Computed values

At the optB88-vdW//r2SCAN+rVV10 level, the reaction Mo(CO)6 → Mo(CO)5* + CO* at a full inhibitor layer of ethanol (bound by EtOH → C2H5O* + ½ H2; 6.7 per nm²), less one molecule per cell, on pristine (100) surface of TiN (1.78 nm² cell) (remark: not checked against measurements; a product has no bond to the surface, and might desorb) shows a reaction energy (from the separated reactants to the adsorbed products) of 0.33 eV.
According to rev-vdW-DF2//r2SCAN+rVV10, the reaction O-H* + HfCpCl3 → O-Hf(C5H5)Cl2* + HCl (HfCpCl3 = trichloro(cyclopentadienyl)hafnium) at a full inhibitor layer of butanethiol (bound by BuSH + OH* → C4H9S* + H2O; 3.3 per nm²) on amorphous HfO2 with 6.7 OH per nm² (1.19 nm² cell) (remark: not checked against measurements; one patch of a glass that a learned potential made) has a reaction energy (from the separated reactants to the separated products) of -0.17 eV.
According to transition-state theory on r2SCAN+rVV10, the reaction F* + Hf(MeCp)2Me(OMe) → OMe* + Hf(MeCp)2MeF (Hf(MeCp)2Me(OMe) = methoxo(methyl)bis(methylcyclopentadienyl)hafnium) on non-crystalline SiO2 with an areal fluorine density of 4.1 atoms nm⁻² (1.45 nm² cell, gas at 10 Pa) (remark: this method missed its lab check on sticking probabilities; a higher saddle may lie on the way; an unconfirmed saddle; from a constrained structure, not a true saddle; one patch of a glass that a learned potential made; the adsorbed molecule has a nearly broken bond; the slab has a lower form) has a log10 of the prefactor of the reaction from the adsorbed state in s⁻¹ (250 °C) of 13.0 and a log10 of the rate constant of the reaction from the adsorbed state in s⁻¹ (250 °C) of 6.5.
At the rev-vdW-DF2//r2SCAN+rVV10 level, the reaction O-H* + Ru(cymene)(chd) → O-Ru(chd)(cymene·H)* (Ru(cymene)(chd) = (1,3-cyclohexadiene)(p-cymene)ruthenium) on a-MoO3 surface (4.1 OH nm⁻²) representing the native oxide of molybdenum (1.46 nm² cell) (remark: r2SCAN+rVV10 missed its lab check on barriers; a lower path may exist; a spin crossing wasn't calculated; a structure isn't fully relaxed; its electronic state is in doubt; one patch of a glass that a learned potential made) shows an activation barrier (from the adsorbed state) of 1.71 eV and a transition-state energy (relative to the separated reactants) of 0.12 eV.
At the r2SCAN+rVV10 level, H2 adsorbed on Si(100)-(2×1), with one H on each dimer atom, carrying the product of Mo(PhEt)2 → Mo(PhEt)* + PhEt (with further changes of bonds) (1.18 nm² cell) (remark: not checked against measurements; the precursor's own reaction is doubtful) shows a molecular adsorption energy (negative if bound) of -0.06 eV.
At the optB88-vdW//r2SCAN+rVV10 level, the reaction N-H* + Mn(iPr-amd)2 → N-Mn(iPr-amd)* + HiPr-amd (Mn(iPr-amd)2 = bis(N,N'-diisopropylacetamidinato)manganese) on a-Si3N4 with 4.3 NH2/nm² and 4.3 NH/nm² (2.33 nm² cell) (remark: not checked against measurements; its edge-sharing tetrahedra may be unusually reactive; one patch of a glass that a learned potential made; the slab has a lower form) shows a reaction energy (from the separated reactants to the adsorbed products) of -1.51 eV, a reaction energy (from the separated reactants to the separated products) of -0.05 eV, a reaction energy (from the separated reactants to the separated products, with the surface annealed) of -0.15 eV and a desorption energy of the gaseous product of 1.46 eV.
At the transition-state theory on HSE06-D3(BJ)//r2SCAN+rVV10 level, the reaction Ru(PhEt)(Et-chd·H)* + H2 → RuH(PhEt)(Et-chd·H)* + H* (with that H on an atom that held the fragment) on TiO2 (amorphous, 4.1 OH/nm²) with the adsorbate from O-H* + Ru(PhEt)(Et-chd) → O-Ru(PhEt)(Et-chd·H)* (1.46 nm² cell, gas at 10 Pa) (remark: not checked against measurements; a lower path may exist; one patch of a glass that a learned potential made; the precursor's own reaction is doubtful; with estimated vibrations) shows a Arrhenius activation energy of the reaction from the adsorbed state (250 °C) of 1.16 eV and a log10 of the forward rate per site in s⁻¹, ignoring the reverse reaction (250 °C) of -6.7.
According to r2SCAN+rVV10, WOCl4 adsorbed on a full inhibitor layer of aniline (bound by aniline + OH* → C6H6N* + H2O; 4.5 per nm²) on amorphous Al2O3 with 7.2 OH/nm² (1.11 nm² cell) (remark: not checked against measurements; one patch of a glass that a learned potential made; the slab has a lower form) has a molecular adsorption energy (negative if bound) of -0.52 eV.
According to transition-state theory on optB88-vdW//r2SCAN+rVV10, the reaction [O]* + MoF6 → F* + [O]MoF5* at a full inhibitor layer of acetic acid (bound by AcOH → C2H3O* + O* + ½ H2; 3.9 per nm²) on pristine Mo(110) (1.54 nm² cell, gas at 10 Pa) (remark: not checked against measurements; other bonds change too; the adsorbed precursor is ionized, so this holds only at about one per cell; the product can fall back, so it assumes a further step that takes 1 s; what leaves is a radical; with estimated vibrations) has a log10 of the net rate per site in s⁻¹, ignoring competing reactions (250 °C) of 3.8, a log10 of the net rate per site in s⁻¹, ignoring competing reactions (400 °C) of 0.4 and a log10 of the net rate per site in s⁻¹, ignoring competing reactions (550 °C) of -1.9.
At the rev-vdW-DF2//r2SCAN+rVV10 level, the reaction Ru(dmpd)* + H2 → RuH* + Hdmpd on hydroxylated monoclinic ZrO2(-111), with 4.5 bridging OH per nm², carrying the product of O-H* + Ru(dmpd)2 → O-Ru(dmpd)* + Hdmpd (1.33 nm² cell) (remark: not checked against measurements; includes a rearrangement of the surface; the precursor's own reaction is doubtful) shows an activation barrier (from the adsorbed state) of 0.84 eV.
At the r2SCAN+rVV10 level, the reaction [C5H14NSi]* + HfCp2Me2 → Me* + [C5H14NSi]Hf(C5H5)2Me* (HfCp2Me2 = bis(cyclopentadienyl)dimethylhafnium) at a full inhibitor layer of (dimethylamino)trimethylsilane (bound by SiMe3(NMe2) → SiC5H14N* + ½ H2; 1.9 per nm²) on pristine Ru(0001) (1.57 nm² cell) (remark: not checked against measurements) shows a reaction energy (from the separated reactants to the adsorbed products) of 0.10 eV.
At the rev-vdW-DF2//r2SCAN+rVV10 level, the reaction Ru(dmpd)2 → C14H21Ru* + H* (by C-H scission; Ru(dmpd)2 = bis(2,4-dimethylpentadienyl)ruthenium) at a full inhibitor layer of aniline (bound by aniline → C6H6N* + ½ H2; 5.4 per nm²) on pristine Cu(111) (1.48 nm² cell) (remark: not checked against measurements; a surface atom is drawn up, over an unknown barrier; from a constrained structure, not a true saddle) shows a transition-state energy (relative to the separated reactants) of 3.10 eV, an activation barrier (from the adsorbed state) of 3.56 eV and a shift of the transition-state energy by the inhibitor (inhibited less uninhibited surface, each at its best site) of 2.68 eV.
According to transition-state theory on rev-vdW-DF2//r2SCAN+rVV10, the reaction O-[C3H9Si]* + Hf(NMe2)4 → O-Hf(NMe2)3* + [C3H9Si]NMe2 (Hf(NMe2)4 = tetrakis(dimethylamido)hafnium) at a full inhibitor layer of (dimethylamino)trimethylsilane (bound by SiMe3(NMe2) + H* → SiC3H9* + C2H7N; 2.5 per nm²) on amorphous Si2N2O substrate exposing 1.7 NH2, 3.4 OH and 3.4 NH sites per square nanometer (1.18 nm² cell, gas at 10 Pa) (remark: not checked against measurements; an unconfirmed saddle; its edge-sharing tetrahedra may be unusually reactive; one patch of a glass that a learned potential made; the slab has a lower form; with estimated vibrations) has a log10 of the net rate per site in s⁻¹, ignoring competing reactions (150 °C) of -36.2, a log10 of the net rate per site in s⁻¹, ignoring competing reactions (250 °C) of -31.0 and a log10 of the net rate per site in s⁻¹, ignoring competing reactions (350 °C) of -27.5.
According to transition-state theory on rev-vdW-DF2//r2SCAN+rVV10, the reaction [C5H4N]* + HfCl4 → Cl* + [C5H4N]HfCl3* at a full inhibitor layer of pyridine (bound by pyridine → C5H4N* + H*; 3.8 per nm²), less one molecule per cell, on clean C54-TiSi2(001) (1.57 nm² cell, gas at 10 Pa) (remark: not checked against measurements; a lower path may exist; from a constrained structure, not a true saddle; the product can fall back, so it assumes a further step that takes 1 s; the slab has a lower form; the top may be a constrained point on the way into the layer; with estimated vibrations) has a log10 of the net rate per site in s⁻¹, ignoring competing reactions (150 °C) of -22.8, a log10 of the net rate per site in s⁻¹, ignoring competing reactions (250 °C) of -18.4 and a log10 of the net rate per site in s⁻¹, ignoring competing reactions (350 °C) of -15.6.
According to transition-state theory on optB88-vdW//r2SCAN+rVV10, the reaction Ru(EtCp)* + H2 → RuH* + EtCpH on amorphous WO3 with 4.1 OH per nm² (a model of tungsten's native oxide), carrying the product of O-H* + Ru(EtCp)(NC4H4) → O-Ru(EtCp)* + pyrrole (1.46 nm² cell, gas at 10 Pa) (remark: not checked against measurements; a lower path may exist; includes a rearrangement of the surface; one patch of a glass that a learned potential made; the reference surface relaxed to a lower form; with estimated vibrations) has a Arrhenius activation energy of the reaction from the adsorbed state (250 °C) of 1.34 eV, a log10 of the rate constant of the reaction from the adsorbed state in s⁻¹ (250 °C) of 0.1 and a log10 of the forward rate per site in s⁻¹, ignoring the reverse reaction (250 °C) of -7.1.
According to optB88-vdW//r2SCAN+rVV10, the reaction HfCl4 → HfCl3* + Cl* at a full inhibitor layer of aniline (bound by aniline → C6H6N* + ½ H2; 2.4 per nm²), less one molecule per cell, on pristine Ta(110) (1.23 nm² cell) (remark: not checked against measurements) has a transition-state energy (relative to the separated reactants) of -2.48 eV, an activation barrier (from the adsorbed state) of 0.55 eV, a shift of the transition-state energy by the inhibitor (inhibited less uninhibited surface, each at its best site) of 0.28 eV and a reaction energy (from the separated reactants to the adsorbed products) of -2.47 eV.